First-principles data

1. NSc6Zr2 (P-3m1, No. 164): DFT-r2SCAN net magnetization 0.58 Bohr magnetons per atom
2. Co2Ni3 (R-3m): DFT-r2SCAN net magnetization 1.17 Bohr magnetons per atom
3. Ba8PbSn7O16 (P1): r²SCANh net magnetization 0.00 Bohr magnetons per atom
4. CaLu2O4 (Cmcm, No. 63): DFT-r2SCAN net magnetization 0.00 Bohr magnetons per atom
5. Fe2VSe3 (P21/m): r²SCAN+rVV10 net magnetization 0.00 Bohr magnetons per atom
6. Mg2SSe (R-3m, No. 166): DFT-r2SCAN net magnetization 0.00 Bohr magnetons per atom
7. orthorhombic copper germanide: r²SCAN+rVV10 net magnetization 0.00 Bohr magnetons per atom
8. Ge4Mn4YZr (P4/mmm, No. 123): DFT-r2SCAN net magnetization 0.00 Bohr magnetons per atom
9. Ga7Ir2Sc (I4/mmm, No. 139): r²SCAN+rVV10 net magnetization 0.00 Bohr magnetons per atom
10. VFeH (Pmma): DFT-r2SCAN net magnetization 0.00 Bohr magnetons per atom
11. α-stannous fluoride (C2/c, No. 15): r²SCAN+rVV10 net magnetization 0.00 Bohr magnetons per atom
12. Ba3YRu2O9 (P63/mmc): DFT-r2SCAN net magnetization 0.00 Bohr magnetons per atom
13. LiSi (I41/a): DFT-r2SCAN net magnetization 0.00 Bohr magnetons per atom
14. HgMg2Se4Zn (I-42m, No. 121): DFT-HSE06 net magnetization 0.00 Bohr magnetons per atom
15. Mn2Pb3Rh (Cmmm, No. 65): DFT-r2SCAN net magnetization 0.00 Bohr magnetons per atom
16. Se4SnZr (P2/m, No. 10): DFT-r2SCAN net magnetization 0.00 Bohr magnetons per atom
17. K2Hg3Ge2S8 (Aea2): DFT-r2SCAN net magnetization 0.00 Bohr magnetons per atom
18. low-temperature tetragonal CoLa2O4: DFT-HSE06 net magnetization 0.00 Bohr magnetons per atom
19. PrVO3 (Pnma): r²SCAN+rVV10 (remark: 4f moments left out) net magnetization 0.00 Bohr magnetons per atom
20. CoCuSn2Zr2 (I-42d, No. 122): r²SCAN+rVV10 net magnetization 0.00 Bohr magnetons per atom
21. As2GeSe4 (R-3m, No. 166): optB86b-vdW net magnetization 0.00 Bohr magnetons per atom
22. LiVO3 (R-3): DFT-r2SCAN net magnetization 0.00 Bohr magnetons per atom
23. AlPSeZn (R3m, No. 160): DFT-r2SCAN net magnetization 0.00 Bohr magnetons per atom
24. Ca3IrZn2 (Pnma, No. 62): DFT-PBEsol net magnetization 0.00 Bohr magnetons per atom
25. CuRh2Ti (P4/mmm, No. 123): r²SCAN+rVV10 net magnetization 0.03 Bohr magnetons per atom
26. Ag16Ge7Hg8O32Ru (P1, No. 1): DFT-r2SCAN (remark: the magnetic order is undecided) net magnetization 0.02 Bohr magnetons per atom
27. B2O6SnZn (R-3, No. 148): DFT-HSE06 net magnetization 0.00 Bohr magnetons per atom
28. HfHo6N12Ta5 (P-62m, No. 189): DFT-r2SCAN (remark: 4f moments left out) net magnetization 0.00 Bohr magnetons per atom
29. RhScSi (Pnma, No. 62): DFT-r2SCAN net magnetization 0.00 Bohr magnetons per atom
30. SrHf4N6 (C2/m): DFT-r2SCAN net magnetization 0.00 Bohr magnetons per atom
31. GeScTa (P4/nmm, No. 129): DFT-PBEsol net magnetization 0.00 Bohr magnetons per atom
32. MgZr5N6 (C2/m): DFT-r2SCAN net magnetization 0.00 Bohr magnetons per atom